monoclinic InGaZnO4 (indium gallium zinc oxide) (P2/m), Au atom occupying a Ga lattice site (Au(Ga)), Ga and Zn ordered in rows, charge +1, spin 1/2, about Cs symmetry, nucleus: In with 6 O at 2.13 to 2.23 Å, 4.85 Å from the atom with the most spin, mean of 2 alike; DD-PBE0 on HSE06 geometries (remark: the sign means little, as η is near 1); ¹¹⁵In nuclear quadrupole coupling constant 160 MHz